First-principles data

Q: What does DD-r²SCAN give for Mg at the Hf position paired with Zr at the Hf position in orthorhombic hafnium oxide in Pca2$_{1}$ (energetically preferred configuration in each charge state) (remark: not checked against measurements)?
A: The lowest principal value of the elastic dipole (positive if it expands the crystal) (charge -2, Fermi level at the valence band top) is 0.3 eV, the middle principal value of the elastic dipole (positive if it expands the crystal) (charge -2, Fermi level at the valence band top) is 5.5 eV and the highest principal value of the elastic dipole (positive if it expands the crystal) (charge -2, Fermi level at the valence band top) is 7.8 eV.

Task: estimate the HSE06 result for Cl at the Se position paired with an interstitial H atom in zinc-blende ZnSe (energetically preferred configuration in each charge state) (remark: not checked against measurements).
Answer: lowest principal value of the elastic dipole (positive if it expands the crystal) (charge 0) -2.3 eV, middle principal value of the elastic dipole (positive if it expands the crystal) (charge 0) 3.5 eV and highest principal value of the elastic dipole (positive if it expands the crystal) (charge 0) 4.9 eV

Task: estimate the DD-r²SCAN result for Si on Al's site next to a vacancy of O in rhombohedral LaAlO3 in R-3c (in its lowest form at each charge) (remark: rough, as the host's stress is far from linear; the pair may not be bound; not checked against measurements).
Answer: lowest principal value of the elastic dipole (positive if it expands the crystal) (charge +3, Fermi level at the valence band top) -3.8 eV, middle principal value of the elastic dipole (positive if it expands the crystal) (charge +3, Fermi level at the valence band top) -2.0 eV and highest principal value of the elastic dipole (positive if it expands the crystal) (charge +3, Fermi level at the valence band top) 1.0 eV

Task: estimate the r2SCAN result for Te at the As position in CuAu-I ordered In$_{0.5}$Ga$_{0.5}$As (ordered phase of the alloy, minimum-energy defect configuration at each q) (remark: not checked against measurements).
Answer: lowest principal value of the elastic dipole (positive if it expands the crystal) (charge +1, Fermi level at the valence band top) 4.4 eV, middle principal value of the elastic dipole (positive if it expands the crystal) (charge +1, Fermi level at the valence band top) 6.1 eV and highest principal value of the elastic dipole (positive if it expands the crystal) (charge +1, Fermi level at the valence band top) 7.8 eV

Task: estimate the HSE06 result for Rh on Ge's site in diamond-cubic Ge in Fd-3m (in its lowest form at each charge).
Answer: lowest principal value of the elastic dipole (positive if it expands the crystal) (charge 0) -5.2 eV, middle principal value of the elastic dipole (positive if it expands the crystal) (charge 0) -4.1 eV and highest principal value of the elastic dipole (positive if it expands the crystal) (charge 0) 3.4 eV

Q: What does r2SCAN give for Al at the Y position paired with the O self-interstitial in cubic yttrium oxide in Ia$\bar{3}$ (energetically preferred configuration in each charge state) (remark: not checked against measurements)?
A: The lowest principal value of the elastic dipole (positive if it expands the crystal) (charge +2, Fermi level at the valence band top) is -9.2 eV, the middle principal value of the elastic dipole (positive if it expands the crystal) (charge +2, Fermi level at the valence band top) is -5.1 eV and the highest principal value of the elastic dipole (positive if it expands the crystal) (charge +2, Fermi level at the valence band top) is 3.9 eV.

Q: What does HSEsol give for Cu at the Zn position paired with Ga at the Zn position in wurtzite zinc oxide (energetically preferred configuration in each charge state) (remark: not checked against measurements)?
A: The lowest principal value of the elastic dipole (positive if it expands the crystal) (charge 0) is 0.0 eV, the middle principal value of the elastic dipole (positive if it expands the crystal) (charge 0) is 0.6 eV and the highest principal value of the elastic dipole (positive if it expands the crystal) (charge 0) is 1.7 eV.

Task: estimate the DD-r²SCAN result for Zn at the Ga position paired with an As-site vacancy in ZB gallium arsenide (energetically preferred configuration in each charge state).
Answer: lowest principal value of the elastic dipole (positive if it expands the crystal) (charge 0) -11.2 eV, middle principal value of the elastic dipole (positive if it expands the crystal) (charge 0) -2.1 eV and highest principal value of the elastic dipole (positive if it expands the crystal) (charge 0) -0.7 eV

Task: estimate the HSE06 result for Mn on In's site in zinc-blende InP in F-43m (in its lowest form at each charge).
Answer: lowest principal value of the elastic dipole (positive if it expands the crystal) (charge 0) -6.6 eV, middle principal value of the elastic dipole (positive if it expands the crystal) (charge 0) -1.5 eV and highest principal value of the elastic dipole (positive if it expands the crystal) (charge 0) -1.0 eV

Task: estimate the HSE06 result for Ga at the Si position paired with S at the O position in quartz (silica) in P3$_{2}$21 (energetically preferred configuration in each charge state) (remark: not checked against measurements).
Answer: lowest principal value of the elastic dipole (positive if it expands the crystal) (charge -1, Fermi level at the valence band top) 1.9 eV, middle principal value of the elastic dipole (positive if it expands the crystal) (charge -1, Fermi level at the valence band top) 4.8 eV and highest principal value of the elastic dipole (positive if it expands the crystal) (charge -1, Fermi level at the valence band top) 11.8 eV

Q: What does r2SCAN give for an interstitial K atom in anatase (titanium dioxide) (in the most stable geometry along its diffusion pathway) (remark: not checked against measurements)?
A: The lowest principal value of the elastic dipole (positive if it expands the crystal) (charge +1, Fermi level at the valence band top) is 3.9 eV, the middle principal value of the elastic dipole (positive if it expands the crystal) (charge +1, Fermi level at the valence band top) is 22.4 eV and the highest principal value of the elastic dipole (positive if it expands the crystal) (charge +1, Fermi level at the valence band top) is 30.4 eV.

Q: What does DD-r²SCAN give for Ag on Zn's site next to Na on Zn's site in zinc-blende ZnS in F-43m (in its lowest form at each charge) (remark: not checked against measurements)?
A: The lowest principal value of the elastic dipole (positive if it expands the crystal) (charge 0) is 3.4 eV, the middle principal value of the elastic dipole (positive if it expands the crystal) (charge 0) is 13.0 eV and the highest principal value of the elastic dipole (positive if it expands the crystal) (charge 0) is 14.5 eV.

Task: estimate the HSE06 result for Li on Ga's site next to Mg on Ga's site in wurtzite GaN in P63mc (in its lowest form at each charge) (remark: not checked against measurements).
Answer: lowest principal value of the elastic dipole (positive if it expands the crystal) (charge -1, Fermi level at the valence band top) 5.5 eV, middle principal value of the elastic dipole (positive if it expands the crystal) (charge -1, Fermi level at the valence band top) 8.1 eV and highest principal value of the elastic dipole (positive if it expands the crystal) (charge -1, Fermi level at the valence band top) 9.9 eV

Task: estimate the DD-r²SCAN result for Cr at the Al position in cubic aluminum arsenide (energetically preferred configuration in each charge state) (remark: not checked against measurements).
Answer: lowest principal value of the elastic dipole (positive if it expands the crystal) (charge 0) -1.6 eV, middle principal value of the elastic dipole (positive if it expands the crystal) (charge 0) -1.1 eV and highest principal value of the elastic dipole (positive if it expands the crystal) (charge 0) 4.8 eV

Q: What does r2SCAN give for Be at the Ga position paired with Ca at the Ga position in monoclinic gallium oxide (energetically preferred configuration in each charge state) (remark: not checked against measurements)?
A: The lowest principal value of the elastic dipole (positive if it expands the crystal) (charge 0) is 0.7 eV, the middle principal value of the elastic dipole (positive if it expands the crystal) (charge 0) is 10.4 eV and the highest principal value of the elastic dipole (positive if it expands the crystal) (charge 0) is 10.8 eV.

Task: estimate the HSEsol result for Na on Mg's site next to Na on Mg's site in MgO in Fm-3m (in its lowest form at each charge) (remark: the supercell may bias an open shell's anisotropy; not checked against measurements).
Answer: lowest principal value of the elastic dipole (positive if it expands the crystal) (charge -1, Fermi level at the valence band top) 8.8 eV, middle principal value of the elastic dipole (positive if it expands the crystal) (charge -1, Fermi level at the valence band top) 12.5 eV and highest principal value of the elastic dipole (positive if it expands the crystal) (charge -1, Fermi level at the valence band top) 13.8 eV